Computed values

Formula	System	Functional	Remark	Result
α-cristobalite SiO<sub>2</sub>(101) with 4.9 Q3 silanols (single Si-OH) per nm²	reaction O-Si(nPr)Cl2* + H → O-SiCl2* + C3H8 (ligand's removal by a hydrogen atom; following O-H* + Si(nPr)Cl3 → O-Si(nPr)Cl2* + HCl; the grafted Si is bonded to one O of the surface), lateral cell area of 1.63 nm²	transition-state theory on ωB97M-V//r2SCAN+rVV10	not checked against measurements	log10 of the rate of crossing the barrier in s⁻¹ (from the gas at 1 Torr, per free site, 100 °C) -13.2; log10 of the rate of crossing the barrier in s⁻¹ (from the gas at 1 Torr, per free site, 200 °C) -9.3; log10 of the rate of crossing the barrier in s⁻¹ (from the gas at 1 Torr, per free site, 300 °C) -6.7; log10 of the rate of crossing the barrier in s⁻¹ (from the gas at 1 Torr, per free site, 400 °C) -4.9
H/Si(110) at a coverage of one H on every top-layer Si atom	etch step (*Si)(*SiH)2Si(OH) + HF(g) → (*Si)(*SiH)SiF(OH) + *SiH2 (HF breaking the Si-Si chain bond), 1.25 nm² slab model	transition-state theory on rev-vdW-DF2//r2SCAN+rVV10	r2SCAN+rVV10 missed its lab check on barriers	log10 of the rate of crossing the barrier in s⁻¹ (from the gas at 1 Torr, per free site, 25 °C) -18.6; log10 of the rate of crossing the barrier in s⁻¹ (from the gas at 1 Torr, per free site, 250 °C) -9.5; log10 of the rate of crossing the barrier in s⁻¹ (from the gas at 1 Torr, per free site, 600 °C) -4.5; log10 of the rate constant of crossing the barrier in s⁻¹ (from the adsorbed state, 25 °C) -15.8; log10 of the rate constant of crossing the barrier in s⁻¹ (from the adsorbed state, 250 °C) -4.0; log10 of the rate constant of crossing the barrier in s⁻¹ (from the adsorbed state, 600 °C) 2.4